{"formula": "cubic B6Y", "sg": "Pm-3m", "xc": "CHGNet 0.3.0 (machine-learned potential)", "remark": "without LO-TO splitting", "highest-frequency Γ mode without LO–TO splitting [cm-1]": 1429}
{"formula": "HfTaO4", "sg": "P-4m2", "xc": "MACE-MPA-0 (machine-learned potential)", "remark": "without LO-TO splitting", "highest-frequency Γ mode without LO–TO splitting [cm-1]": 622}
{"formula": "tetragonal O7Pb3V2", "sg": "I4/mmm", "xc": "DFT-PBEsol", "remark": "without LO-TO splitting", "highest-frequency Γ mode without LO–TO splitting [cm-1]": 534}
{"formula": "Sm-type Li", "xc": "MEAM (force field)", "remark": "without LO-TO splitting", "highest-frequency Γ mode without LO–TO splitting [cm-1]": 227}
{"formula": "CdCo3O4", "sg": "P-4m2", "xc": "PET-OMat-S (machine-learned potential)", "remark": "not the ground state; without LO-TO splitting", "highest-frequency Γ mode without LO–TO splitting [cm-1]": 496}
{"formula": "trigonal MnS2Zn", "sg": "P-3m1", "xc": "DFT-PBEsol", "remark": "not the ground state; without LO-TO splitting", "highest-frequency Γ mode without LO–TO splitting [cm-1]": 275}
{"formula": "trigonal Al3Ga2N6Sc", "sg": "P3m1", "xc": "DFT-r2SCAN", "remark": "without LO-TO splitting", "highest-frequency Γ mode without LO–TO splitting [cm-1]": 830}
{"formula": "tetragonal CoFeNi6", "sg": "P4/mmm", "xc": "PET-OMat-S (machine-learned potential)", "remark": "without LO-TO splitting", "highest-frequency Γ mode without LO–TO splitting [cm-1]": 275}